With SevenNet-0 (machine-learned potential), we obtain for Al₃W₂V [P4/mmm] (constrained to the Ta₃W₂V lattice) a lowest zone-center optical phonon frequency (negative if imaginary) of 46.52 1/cm.